Computed values

crystal & space group & case & theory & result \\
\hline
BaGaP2O8 & P-3 & C substituting for P, 1 in 6 & HSE06 & electronic DOS in a window of about ±0.4 eV centered on the Fermi energy 0.363 states/eV per atom \\
Ta-Mo-Co-Ni compound Ta$_2$MoCo$_8$Ni & P3m1 & neutral missing Co atom ($\mathrm{v_{Co}}$) (next to 6 Co, 2 Mo, 1 Ni and 3 Ta), 36-atom cell & r2SCAN & electronic DOS in a window of about ±0.4 eV centered on the Fermi energy 1.117 states/eV per atom; electron spin polarization in an energy window around E$_F$ -23.27 %; net magnetic moment of the simulation cell (spin only) 28.79 μB; maximum site-projected spin moment 1.650 μB \\
damiaoite (PtIn$_2$) & - & Ga dopant on an In site ($\mathrm{Ga_{In}}$), 6.25% Ga & r2SCAN+rVV10 & electronic DOS in a window of about ±0.4 eV centered on the Fermi energy 0.399 states/eV per atom \\
Ga$_4$N$_2$PAs & Cm & neutral N-on-P antisite defect ($\mathrm{N_{P}}$), 32-atom cell & r2SCAN+SOC & electronic DOS in a window of about ±0.4 eV centered on the Fermi energy 0.072 states/eV per atom \\